Calculated properties

When Sc6AlGaN2 (space group Fm-3m) is calculated with DFT (r2SCAN), the V/N is 16.9 Å³/atom.

When CaIn2PbBr6 (space group R3) is calculated with HLE17, the directionally averaged hole effective mass (harmonic mean) is 3.202 m_e.

We ran PET-OMAD-S (machine-learned potential) on BaMgTe2 (space group P4/mmm) and found that its V/N is 35.3 Å³/atom.

We ran hybrid DFT (HSE06) on TiGe (space group P6_3/mmc) and found that its theoretical band gap is 0.00 eV.

When LaAsO4 (space group I41/amd) is calculated with hybrid DFT (HSE06), the density is 5.144 g/cm^3, the avg. NN distance rNN is 1.816 Å, the lattice parameter a is 7.403 Å, the length of lattice vector c is 6.547 Å and the average distance from the As site to its 4 nearest neighbors is 1.687 Å.

When Ti3Al3Si2C4 (space group P-3m1) is calculated with AM05, the average DOS within approximately ±0.4 eV of the Fermi level is 0.274 states/eV per atom.

We ran DFT (PBEsol) on TaV2CN2 (space group Cm) (fixed TaNb2CN2 cell) and found that its λe-ph is 0.550 and its electron mean free path at 300 K is 1.846 nm.

When Ga3Al2AsP4 (space group Imm2) is calculated with DFT (PBEsol), the transverse sound velocity vt of the polycrystalline aggregate is 3.601 km s⁻¹, the elastic Debye temperature θD is 433.6 K and the directionally averaged hole effective mass (harmonic mean) is 0.249 m_e.

We ran PET-OMAD-S+D3(BJ) (machine-learned potential) on BSeCl (space group Amm2) (uniaxial strain ∥ [010]: +2%) (remark: doubtful: it relaxed to a cell whose proportions differ from the given one's by over 8%) and found that its min. optical phonon freq. at Γ (imag. as negative) is 62.98 cm⁻¹.

We ran DFT (r2SCAN) on RbAuH2I4 (space group I222) and found that its formation energy from the elements is -0.52 eV/atom.

We ran PET-OMat-S (machine-learned potential) on Cu4TiS4 (space group I-42m) and found that its formation energy from the elements is -0.61 eV/atom.

We ran DFT (PBEsol) on TeO3 (space group R-3c) (-4.5% isotropic strain within the (11-20) plane) and found that its min. optical phonon freq. at Γ (imag. as negative) is 192.4 cm⁻¹, its ε∞ (isotropic average) is 5.131 and its direction-averaged n(0) is 2.265.